r²SCAN+rVV10 gives amorphous Sn71In20Ga9 oxide (remark: a learned potential made the glass; this method failed its lab check; its conductivities tend to be low) an Allen–Feldman κ at 100 K of 0.440 W m-1 K-1, an Allen–Feldman κ at 150 K of 0.590 W m-1 K-1, an Allen–Feldman κ at 200 K of 0.695 W m-1 K-1, an Allen–Feldman κ at 250 K of 0.769 W m-1 K-1, an Allen–Feldman κ at 400 K of 0.886 W m-1 K-1 and an Allen–Feldman κ at 500 K of 0.921 W m-1 K-1.
r2SCAN predicts that amorphous In69Ga31 oxide (remark: a learned potential made the glass) has a static dielectric constant ε_0 of 14.828.
r²SCAN+rVV10 gives amorphous Si51Al38P11 oxide (remark: a learned potential made the glass) a mass per unit volume of 2.53 g/cm^3.
r2SCAN predicts that a-Al2O3-SnO2-ZnO (33.1 mol% ZnO and 22.7 mol% Al2O3, balance SnO2) (remark: a learned potential made the glass) has a static dielectric constant ε_0 of 11.751.